{"compound": "InGa15N16", "space_group": "P3m1", "system": "(10-10) slab, against: water", "method": "r2SCAN meta-GGA", "IE (semilocal DFT) [eV]": 5.83, "electron affinity Eea calculated with a semilocal XC functional [eV]": 3.69}